First-principles data

formula & symmetry & case & method & volume [Å³ per atom] \\
\hline
RbC8 & P6/mmm & +2% uniaxial strain along [0001] & SevenNet-l3i5 (machine-learned potential) & 14.4 \\
Nb-Mo-Ru compound Nb2MoRu9 & P4/mmm, #123 & - & MACE-MPA-0 (machine-learned potential) & 14.9 \\